Computed values

mTASK predicts that the (110) surface of AuZn4Ga (P4/mmm) (7.3 Å film) (remark: doubtful) has a work function of 4.02 eV.

HSE03 gives IrRh4Al5 (110) (#123) (thickness t = 8.4 Å) a work function of 4.90 eV.

HSE06 hybrid DFT gives HfAgCuIn (110) (#216) (thickness t = 6.9 Å) a work function of 4.46 eV.

WC gives LiAgHgSiSe4 (#7) (remark: doubtful: it includes the strain energy of another functional's geometry) an energy of mixing from Li2HgSiSe4 and Ag2HgSiSe4 in the Pmn21 structure of -1.605 meV/atom.

r²SCAN+rVV10 gives a neutral vacancy on the Fe sublattice (site 4 of 5) in Fe8Pt3Ni (#47) (48-atom cell, μ_i = μ_i(pure element)) (remark: doubtful: it includes the strain energy of another functional's geometry) a defect formation energy of 1.83 eV.

MS0 predicts that TlO4Br (001) (#62) (thickness t = 7.6 Å) has an ionization potential of 7.84 eV.

DFT (PBEsol) gives AuInBi (11-20) (#156) (thickness t = 9.4 Å) (remark: doubtful) a density of states within about 0.2 eV of the Fermi level of 0.410 states/eV per atom.

DFT (PBEsol) gives S incorporated on the I sublattice (next to 2 Ca and 1 Sr) in a sheet of Sr2CaI6 (on 1 of 18 sublattice sites) an electron affinity of 5.44 eV.